Simulation summary

an interstitial C defect in the near-interface region of a SiO2/4H-SiC(11-20) stack (0.8 Å into the amorphous SiO2 from interface 1, bonded to 1 C + 1 O at charge +2, bonded to 1 C + 1 O + 1 Si at charge 0) was studied in r2SCAN meta-GGA (remark: one site in one model; the same calculation in HSE06 missed its lab check), where its transition level above valence band of 4H-SiC (+2/0) equals 0.93 eV.